DFT results

1. a-Al<sub>2</sub>O<sub>3</sub> with a surface OH coverage of 7.2 per nm², reaction C6H6O3P* + H* → PhPO3H2 at a full inhibitor layer of phenylphosphonic acid (bound by PhPO3H2 + OH* → PC6H6O3* + H2O; 3.6 per nm²), 1.11 nm² periodic slab model: r2SCAN+rVV10 (remark: one patch of a glass that a learned potential made; the saddle may be that of another motion; the slab has a lower form) H–O separation at the saddle point for the bond that forms 0.99 Å, d<sub>TS</sub>(O–H) of the bond cleaved in the reaction 1.81 Å, lower bound on ν<sub>imag</sub> of the transition state 227 1/cm
2. a-SiO<sub>2</sub> with a surface OH coverage of 4.1 per nm², reaction O-H* + RuO4 → O-RuO3(OH)*, 1.45 nm² periodic slab model: r2SCAN+rVV10 (remark: one patch of a glass that a learned potential made; the slab has a lower form) H–O separation at the saddle point for the bond that forms 1.07 Å, Ru–O separation at the saddle point for the bond that forms 2.22 Å, d<sub>TS</sub>(O–H) of the bond cleaved in the reaction 1.39 Å, lower bound on ν<sub>imag</sub> of the transition state 306 1/cm, zero-point energy correction to the transition-state energy relative to the separated reactants -0.10 eV
3. amorphous HfO2 with 6.7 OH per nm², reaction C3H9OSi* + H2O → C3H10OSi + OH* at a full inhibitor layer of hexamethyldisilazane (bound by SiMe3(NHSiMe3) + H* → SiC3H9* + SiC3H11N; 2.5 per nm²), 1.19 nm² cell: r2SCAN+rVV10 (remark: one patch of a glass that a learned potential made) H–O separation at the saddle point for the bond that forms 1.13 Å, O–Hf separation at the saddle point for the bond that forms 2.08 Å, d<sub>TS</sub>(O–H) of the bond cleaved in the reaction 1.27 Å, d<sub>TS</sub>(O–Hf) of the bond cleaved in the reaction 2.43 Å, lower bound on ν<sub>imag</sub> of the transition state 270 1/cm, zero-point energy correction to the transition-state energy relative to the separated reactants 0.01 eV